Simulation summary

At the r2SCAN+rVV10 level, rhombohedral Ca2YN2 [R-3m] shows a density of 3.31 g/cm³, an energy above competing phases of 16 meV/atom, a cohesive energy of 5.03 eV/atom and a states at Fermi level of 0.14 per eV per atom.

According to r2SCAN, tetragonal LiScO2 (lithium scandate) [I41/amd] has a density of 3.44 g/cm³, an energy above competing phases of -68 meV/atom and a cohesive energy of 6.06 eV/atom.

According to r2SCAN+rVV10, K3V5O14 [P-1] has a density of 3.00 g/cm³, an energy above competing phases of 41 meV/atom and a cohesive energy of 5.59 eV/atom.

According to r2SCAN+rVV10, hexagonal Ag3Au2Sb [P-62m] has a density of 12.71 g/cm³, an energy above competing phases of 84 meV/atom, a cohesive energy of 3.30 eV/atom and a states at Fermi level of 0.31 per eV per atom.

At the r2SCAN+rVV10 level, tetragonal MgSn4Se5 [I4/m] shows a density of 5.71 g/cm³, an energy above competing phases of 61 meV/atom and a cohesive energy of 3.51 eV/atom.

According to r2SCAN, Mg3Zr2 [I4/mmm] has a density of 3.72 g/cm³, a cohesive energy of 3.32 eV/atom and a states at Fermi level of 0.526 per eV per atom.

According to r2SCAN+U, hexagonal Tl2Mo4O13 [P63] has a density of 5.00 g/cm³ and an energy above competing phases of 34 meV/atom.

At the r2SCAN level, tetragonal BeGa2GeN4 [I-42m] shows a density of 5.59 g/cm³, an energy above competing phases of 33 meV/atom and a cohesive energy of 4.74 eV/atom.

According to r2SCAN, LaCrOS2 [Pnma] has a density of 5.09 g/cm³, an energy above competing phases of -26 meV/atom and a cohesive energy of 5.52 eV/atom.

According to r2SCAN, PbHg3Ti4O12 [Im-3] has a density of 8.57 g/cm³, an energy above competing phases of 59 meV/atom and a cohesive energy of 5.04 eV/atom.

At the r2SCAN level, tetragonal SrAu2Sn2 [I4/mmm] shows a density of 9.32 g/cm³, a cohesive energy of 3.55 eV/atom and a states at Fermi level of 0.324 per eV per atom.

According to r2SCAN, Sc2Si3 [P6/mmm] has a density of 3.24 g/cm³, an energy above competing phases of 125 meV/atom, a cohesive energy of 4.98 eV/atom and a states at Fermi level of 0.43 per eV per atom.

At the r2SCAN+rVV10 level, monoclinic Cu6As4S9 [P21] shows a density of 4.53 g/cm³, an energy above competing phases of 36 meV/atom and a cohesive energy of 3.67 eV/atom. Measurements on Cu6As4S9 (sinnerite, P1) find a density of 4.46 g/cm³ (synthetic, calculated from cell, X-ray cell).

According to r2SCAN, hexagonal Ti5ON4 [P63/mmc] has a density of 5.40 g/cm³, an energy above competing phases of 31 meV/atom, a cohesive energy of 6.63 eV/atom and a states at Fermi level of 0.44 per eV per atom.

At the r2SCAN+rVV10 level, orthorhombic Ag4Bi2O5 [Pnna] shows a density of 8.54 g/cm³, an energy above competing phases of 258 meV/atom and a cohesive energy of 3.36 eV/atom.

At the r2SCAN level, trigonal Cs3ScSi2O6F2 [P-3m1] shows a density of 4.43 g/cm³, an energy above competing phases of 51 meV/atom and a cohesive energy of 5.45 eV/atom.

According to r2SCAN, Ni2MnS3 [R3m] has a density of 4.97 g/cm³, an energy above competing phases of 21 meV/atom and a cohesive energy of 4.24 eV/atom.

At the r2SCAN+D4 level, trigonal Li4Ag2Te3 [P-3m1] shows a density of 4.91 g/cm³ and an energy above competing phases of 23 meV/atom.

At the r2SCAN level, monoclinic LaMg5Sb9Se9S11 [Cm] shows a density of 4.06 g/cm³, an energy above competing phases of 50 meV/atom and a cohesive energy of 3.39 eV/atom.

At the r2SCAN level, monoclinic W4FeB4 [C2/m] shows a density of 14.90 g/cm³, an energy above competing phases of 9 meV/atom, a cohesive energy of 7.18 eV/atom and a states at Fermi level of 0.39 per eV per atom.

According to r2SCAN, orthorhombic KV4O10F [Cmc21] has a density of 2.91 g/cm³, an energy above competing phases of 32 meV/atom and a cohesive energy of 5.59 eV/atom.

According to r2SCAN, rhombohedral Ca3CdO4 [R-3m] has a density of 4.54 g/cm³, an energy above competing phases of 4 meV/atom and a cohesive energy of 5.07 eV/atom.

At the r2SCAN level, orthorhombic Li2BC9 [Amm2] shows a density of 2.15 g/cm³, an energy above competing phases of 5 meV/atom, a cohesive energy of 6.61 eV/atom and a states at Fermi level of 0.13 per eV per atom.

According to r2SCAN+rVV10, rhombohedral AgHCl2 [R3m] has a density of 3.45 g/cm³, an energy above competing phases of 66 meV/atom and a cohesive energy of 2.62 eV/atom.